First-principles data

Compound	Space group	Method	Remark	Result
TaNbN2	P-6, no. 174	LDA (VWN)	doubtful: it includes the strain energy of another functional's geometry	total energy with respect to the P-62m-ordered phase -1.612 meV/atom
GePbCSn	Pmm2	DFT (PBE)	-	heat of formation 0.79 eV/atom